DFT results

Ga2Al4AsP2Sb3 in Pm was studied in PW91 (remark: doubtful: it includes the strain energy of another functional's geometry), where its ΔH_mix relative to Ga2Al4As3Sb3 (Pm) and Ga2Al4P3Sb3 (Pm) equals 2.372 meV atom⁻¹.